Simulation summary

amorphous InGaZnO4 (cooled at 3 K/ps), Zn atom (neighbours O at 2.03, 2.06, 2.09, 2.10 and 2.18 Å; nearest metal Zn at 2.82 Å), defect-free, quenched sample 8
functional: LAK ΔSCF on r2SCAN geometries
remark: not checked against measurements; a learned potential made the glass
core-level Zn 2p binding-energy shift (relative to its element's mean in the defect-free film): -0.23 eV

α-cristobalite SiO₂ (101) with silanol number αOH = 4.9 nm⁻² (single silanols), Si atom (in C4H12NO3Si; bonded to N and 2 C, and to O of the surface) of the adsorbed product of the step O-SiMe2(NMe2)* + O3 → O-SiMe(NMe2)(CH2-OOOH)* (earlier: SiMe2(NMe2)2 binds at O-H and loses NMe2 as HNMe2), coverage 0.61 × 10¹⁴ cm⁻²
functional: HSE06 ΔSCF on r2SCAN+rVV10 geometries
remark: not checked against measurements; the product may have lower forms
core-level Si 2p3/2 binding-energy shift (relative to Si bonded to 2 N and 2 C in gaseous SiMe2(NMe2)2): 1.27 eV

Si(100)-(2×1), with one Cl on each dimer atom, one impact of a neutral 15 eV Ar atom, incident along the normal, aimed at a point 0.1 Å from the highest Si atom, on a line that passes 0.75 Å from Cl 1.9 Å above the top and 0.10 Å from Si at the top, slab at 0 K, at the moment of the greatest force on the projectile
functional: r2SCAN+rVV10 on r2SCAN geometries
remark: not checked against measurements; one trajectory, not a mean
potential energy (relative to the slab at rest and the projectile far away): 6.82 eV

Al₂O₃/Al₀.₂₅Ga₀.₇₅N(0001) interface with a nearby oxygen vacancy, 0.8 Å into amorphous Al₂O₃ from interface 1, Ga face (0001) of Al₀.₂₅Ga₀.₇₅N against Al₂O₃, site bonded to 2 Al + 1 Ga
functional: DFT-r2SCAN
remark: one site in one model; a nearby site is lower; a lower state of another sort isn't counted; a lower structure may be missing; the same calculation in HSE06 missed its lab check
transition level above valence band of Al0.25Ga0.75N (+2/0): 1.75 eV